r2SCAN-L gives magnesium aluminate spinel [Fd-3m, #227] (uniaxial [111] strain of +0.75%) a median energy of optical excitations of 13.23 eV.

PBEsol gives hexagonal ordered Mg₀.₅Zn₀.₅S₀.₅Se₀.₅ [P6₃mc, #186] a median energy of optical excitations of 5.939 eV.

r2SCAN+rVV10 gives monoclinic As₄Se₂S₃ [C2/c, #15] a median energy of optical excitations of 3.997 eV.

r²SCAN gives SrPbMgH6 [P3m1] (+1.2% shear strain between [0001] and [1-100]) a median energy of optical excitations of 4.795 eV, a strain energy of 0.113 meV atom⁻¹ and a σ_shear of 0.257 GPa.

HSE06+BSE predicts that tetragonal PbSnO₃ (lead metastannate) [P4/mbm, #127] has a median energy of optical excitations of 6.000 eV.

PBEsol gives monoclinic YInTa₂O₈ [P2, #3] (lattice parameters set to LaYTa₂O₈ values) a median energy of optical excitations of 7.374 eV.

PBEsol gives tetragonal CuGa₄AlTe₈ [P-42m, #111] (uniaxial [001] strain of +1.5%) a median energy of optical excitations of 3.096 eV, a strain energy of 0.758 meV atom⁻¹ and a uniaxial stress σ (positive in tension) of 0.574 GPa.

r²SCAN predicts that orthorhombic LaMoN₃ [Ama2, #40] has a median energy of optical excitations of 5.116 eV.

r²SCAN predicts that Ga4AlP5 [I-4m2] (at 1.5 GPa) has a median energy of optical excitations of 5.033 eV.

LDA gives cubic Ti₄Rh₄Bi₃As [P-43m, #215] a median energy of optical excitations of 2.514 eV.

HSE06+D3 predicts that hexagonal Xe (xenon) [P6₃/mmc, #194] has a median energy of optical excitations of 11.56 eV and a structural energy difference ΔE relative to the bcc phase of -4.49 meV atom⁻¹.

LAK predicts that tetragonal ordered In₀.₂Al₀.₈As₀.₈Sb₀.₂ [I-4m2, #119] (P = 8 GPa) has a median energy of optical excitations of 4.963 eV.